DFT results

Q: What does r²SCAN+U+rVV10 give for In3TiCl6 (P21/c, #14)?
A: The per-atom electron population of the occupied In(5s) states is 1.8, the centre of gravity of the occupied In 5s states with respect to the top of the valence band is -2.74 eV, the per-atom electron population of the occupied In(5p) states is 0.9, the per-atom electron population of the occupied Ti(3d) states is 2.4, the centre of gravity of the occupied Ti 3d states with respect to the top of the valence band is -2.77 eV and the per-atom electron population of the occupied Cl(3p) states is 5.4.

Q: What does r²SCAN+U give for Rb2GaPuBr6 (P21/c)?
A: The per-atom electron population of the occupied Rb(4p) states is 6.0, the centre of gravity of the occupied Rb 4p states with respect to the top of the valence band is -10.15 eV, the per-atom electron population of the occupied Ga(4s) states is 1.9, the centre of gravity of the occupied Ga 4s states with respect to the top of the valence band is -3.04 eV, the per-atom electron population of the occupied Ga(4p) states is 0.9 and the per-atom electron population of the occupied Pu(6d) states is 1.9.

Task: estimate the r²SCAN+rVV10 result for AgSbH2Cl8 (C2/m, #12).
Answer: per-atom electron population of the occupied Ag(4d) states 9.9, centre of gravity of the occupied Ag 4d states with respect to the top of the valence band -1.72 eV, per-atom electron population of the occupied Sb(5s) states 1.3, centre of gravity of the occupied Sb 5s states with respect to the top of the valence band -11.26 eV, per-atom electron population of the occupied Sb(5p) states 2.2 and per-atom electron population of the occupied H(1s) states 0.4

Task: estimate the DFT-r2SCAN result for Ba2SnIr3O12 (C2, #5).
Answer: per-atom electron population of the occupied Ba(5p) states 5.9, centre of gravity of the occupied Ba 5p states with respect to the top of the valence band -12.20 eV, per-atom electron population of the occupied Sn(5s) states 0.6, centre of gravity of the occupied Sn 5s states with respect to the top of the valence band -7.18 eV, per-atom electron population of the occupied Sn(5p) states 0.8 and centre of gravity of the occupied Sn 5p states with respect to the top of the valence band -4.83 eV